In2Ho4O9 in C2/m; DFT-r2SCAN (remark: 4f levels left out); calculated minimum vertical gap between the valence and conduction bands: 3.40 eV
Rb5AsO12Cl2 in R3m; r2SCAN+rVV10; calculated minimum vertical gap between the valence and conduction bands: 3.67 eV